Q: What does hybrid DFT (HSE06) give for Te_As in ZnSnPAs (I212121, orthorhombic) (1 of 8 replaced)?
A: The calculated largest energy gap near the Fermi level is 0.978 eV and the calculated E_LUMO − E_HOMO is 0.000 eV.

Q: What does DD-r2SCANH give for Cd_Li in Li2H6PtO6 (P-3, trigonal) (1 of 6 replaced)?
A: The calculated largest energy gap near the Fermi level is 3.509 eV, the calculated E_LUMO − E_HOMO is 0.000 eV, the total magnetization of the cell is 0.968 Bohr magnetons and the largest on-site spin moment is 0.224 Bohr magnetons.